According to DFT (PBEsol), Rb₂RaH₄ in I4̄2d, No. 122 has a ρ_calc of 4.43 g/cc.
At the r2SCAN meta-GGA level, AgBi2O6 in P21/c shows a ρ_calc of 8.38 g/cc, a crystal binding energy relative to isolated atoms of 3.38 eV per atom and a total density of states (TDOS) at EF of 0.295 per eV per atom.
According to DFT (PBE), Co5Ir3P4 in P-43m has a ρ_calc of 10.86 g/cc, an energy relative to competing phases of 13 meV atom⁻¹, a crystal binding energy relative to isolated atoms of 5.58 eV per atom and a total density of states (TDOS) at EF of 0.45 per eV per atom.
At the rev-vdW-DF2 level, LiNO₃ in R3̄c, No. 167 shows a ρ_calc of 2.39 g/cc and an energy relative to competing phases of -276 meV atom⁻¹. As measured, it has a density of 2.38 g/cm³ (298 K).
At the r2SCAN meta-GGA level, NdPaN₂Se in Pnnm, No. 58 shows a ρ_calc of 8.39 g/cc and an energy relative to competing phases of 5 meV atom⁻¹.
According to r2SCAN+rVV10, BiCl₃ in Pnma, No. 62 has a ρ_calc of 5.04 g/cc and a crystal binding energy relative to isolated atoms of 2.84 eV per atom. When BiCl3 (Pna21) is measured, the density is 4.75 g/cm³ (given as specific gravity) and the cohesive energy is 951.2 kJ/mol (298 K, enthalpy of atomisation at 298.15 K).
According to r2SCAN meta-GGA, NaPa₉ in C2/m, No. 12 has a ρ_calc of 13.90 g/cc, an energy relative to competing phases of 54 meV atom⁻¹, a crystal binding energy relative to isolated atoms of 5.79 eV per atom and a total density of states (TDOS) at EF of 1.99 per eV per atom.
At the BEEF-vdW level, Gd₃O₄Br in R3̄m, No. 166 shows a ρ_calc of 7.14 g/cc.
According to r2SCAN meta-GGA, NaHf4P5 in I4/m has a ρ_calc of 8.04 g/cc, an energy relative to competing phases of 24 meV atom⁻¹, a crystal binding energy relative to isolated atoms of 5.57 eV per atom and a total density of states (TDOS) at EF of 0.27 per eV per atom.
According to DFT (PBEsol), CaHPO4 in C2 has a ρ_calc of 2.99 g/cc. When CaHPO4 (P-1) is measured, the density is 2.9 g/cm³.
At the r2SCAN+rVV10 level, LuAu₂ in I4/mmm, No. 139 (without spin polarization) shows a ρ_calc of 16.19 g/cc, a crystal binding energy relative to isolated atoms of 4.99 eV per atom and a total density of states (TDOS) at EF of 0.31 per eV per atom.
At the r2SCAN meta-GGA level, ZnS₂O₆F₂ in I4̄, No. 82 shows a ρ_calc of 2.44 g/cc, an energy relative to competing phases of 58 meV atom⁻¹ and a crystal binding energy relative to isolated atoms of 3.97 eV per atom.
According to r2SCAN+rVV10, AcPtSn in P2₁/c, No. 14 has a ρ_calc of 11.03 g/cc, an energy relative to competing phases of 75 meV atom⁻¹, a crystal binding energy relative to isolated atoms of 5.50 eV per atom and a total density of states (TDOS) at EF of 0.55 per eV per atom.
At the r2SCAN+rVV10 level, 2H-WSe₂ shows a ρ_calc of 9.15 g/cc, an energy relative to competing phases of -614 meV atom⁻¹ and a crystal binding energy relative to isolated atoms of 5.21 eV per atom. Experiment gives it a density of 9.35 g/cm³ (2H) and a cohesive energy of 5.13 eV per atom (heats of formation).
At the r2SCAN meta-GGA level, ScIr₃B₄ in P6₃/m, No. 176 shows a ρ_calc of 12.84 g/cc, an energy relative to competing phases of -44 meV atom⁻¹, a crystal binding energy relative to isolated atoms of 6.90 eV per atom and a total density of states (TDOS) at EF of 0.11 per eV per atom.
At the r2SCAN meta-GGA level, Ca(N3)2 in Fddd shows a ρ_calc of 2.24 g/cc, an energy relative to competing phases of 86 meV atom⁻¹ and a crystal binding energy relative to isolated atoms of 4.60 eV per atom. Experimentally, it has a density of 2.2 g/cm³.
According to r2SCAN meta-GGA, NiCuP in F4̄3m, No. 216 has a ρ_calc of 6.77 g/cc, an energy relative to competing phases of 52 meV atom⁻¹, a crystal binding energy relative to isolated atoms of 4.25 eV per atom and a total density of states (TDOS) at EF of 0.55 per eV per atom.
According to r2SCAN meta-GGA, UZrCo2 in Fm-3m has a ρ_calc of 10.57 g/cc, an energy relative to competing phases of 227 meV atom⁻¹, a crystal binding energy relative to isolated atoms of 5.15 eV per atom and a total density of states (TDOS) at EF of 1.42 per eV per atom.
At the r2SCAN meta-GGA level, TlNb₆S₈ in P3̄, No. 147 shows a ρ_calc of 6.11 g/cc, an energy relative to competing phases of -5 meV atom⁻¹, a crystal binding energy relative to isolated atoms of 5.51 eV per atom and a total density of states (TDOS) at EF of 0.20 per eV per atom.
According to r2SCAN meta-GGA, ZrRu3C in Pm-3m has a ρ_calc of 9.99 g/cc, an energy relative to competing phases of 28 meV atom⁻¹, a crystal binding energy relative to isolated atoms of 6.80 eV per atom and a total density of states (TDOS) at EF of 0.28 per eV per atom.
At the r2SCAN meta-GGA level, Sr₂HfO₄ in Pbca, No. 61 shows a ρ_calc of 6.51 g/cc, an energy relative to competing phases of 13 meV atom⁻¹ and a crystal binding energy relative to isolated atoms of 6.49 eV per atom.
According to r2SCAN+rVV10, LaAgC in C2/m, No. 12 has a ρ_calc of 6.46 g/cc, an energy relative to competing phases of 138 meV atom⁻¹, a crystal binding energy relative to isolated atoms of 5.21 eV per atom and a total density of states (TDOS) at EF of 0.38 per eV per atom.
According to r2SCAN meta-GGA, Ba₃SrO₄ in Pm3̄m, No. 221 has a ρ_calc of 5.74 g/cc, an energy relative to competing phases of 36 meV atom⁻¹ and a crystal binding energy relative to isolated atoms of 5.19 eV per atom.
At the r2SCAN meta-GGA level, Li₂CaMo₂N₄ in R3̄m, No. 166 shows a ρ_calc of 5.68 g/cc, an energy relative to competing phases of 3 meV atom⁻¹ and a crystal binding energy relative to isolated atoms of 4.88 eV per atom.